First-principles data

When WNbC2 in R3m is calculated with HSE12s+SOC, the calculated VBM–CBM gap is 0.00 eV.

We ran hybrid DFT (HSE06) on HgMg2S3 in Cm and found that its calculated VBM–CBM gap is 2.09 eV.

We ran AM05 on 8H-silicon carbide and found that its calculated VBM–CBM gap is 1.64 eV. Experiment gives SiC (P63mc) a band gap of 2.86 eV (8H, indirect, exciton gap).

We ran HSEsol on Ge5C in P3m1 and found that its calculated VBM–CBM gap is 0.00 eV.

When Ti3MoCN in Imm2 is calculated with DFT (r2SCAN), the calculated VBM–CBM gap is 0.00 eV.

We ran hybrid DFT (HSE06) on zinc-blende aluminum phosphide and found that its calculated VBM–CBM gap is 2.33 eV. Experiment gives AlP (F-43m) a band gap of 2.45 eV (300 K, indirect).

When paraelectric barium aluminate is calculated with MVS, the calculated VBM–CBM gap is 4.91 eV. Experimentally, BaAl2O4 (P63) has a band gap of 5.8 eV (approximate).

We ran r²SCAN+rVV10 on ordered GaSb0.25As0.75 in P-43m and found that its calculated VBM–CBM gap is 0.39 eV. Experiment gives GaSb0.25As0.75 (alloy, F-43m) a band gap of 1.08 eV (film, 300 K, photoemission).

We ran hybrid DFT (HSE06) on AgCu8 in I4/mmm (+1.6% (001) biaxial strain) and found that its calculated VBM–CBM gap is 0.00 eV.

When ordered In0.8Al0.2Sb in I-4m2 is calculated with GW (G0W0 from r²SCAN), the calculated VBM–CBM gap is 0.67 eV.

We ran DSH on palmierite-type Ba3Nb2O8 (-3% (10-10) biaxial strain, out-of-plane dimension fixed) and found that its calculated VBM–CBM gap is 7.70 eV.

When Sc4Nb4Sn3Ge in I4mm is calculated with HSE12s+SOC, the calculated VBM–CBM gap is 0.00 eV.